Simulation summary

| crystal | space group | case | method | result |
|---|---|---|---|---|
| Sn3Te4 | R-3m | (0001) surface | r²SCAN+rVV10 | E_vac − EF 4.99 eV |
| fcc Fe23B6 | - | - | r2SCAN | elongation of the equilibrium crystal habit 1; equilibrium morphology flatness 1; Wulff-averaged surface energy 2.53 J/m^2; E_f of a 5 nm nanoparticle 0.086 eV/atom; sphericity of the Wulff shape 0.97 |